Computed values

Formula, Case, Method, Remark, Closest approach d_min of the incident particle to any Se atom [Å], Closest approach d_min of the incident particle to any W atom [Å], Peak recoil kinetic energy of any single Se atom in the slab [eV], Peak recoil kinetic energy of any single W atom in the slab [eV]
monolayer of WSe2, "one impact of a neutral 35 eV Ar atom, incident along the normal, aimed at a point 0.1 Å from the middle of the widest gap between the top atoms, on a line that passes 1.81 Å from Se at the top and 1.94 Å from Se at the top, slab at 0 K", r2SCAN molecular dynamics, "one trajectory, not a mean", 1.95, 1.96, 2.53, 2.49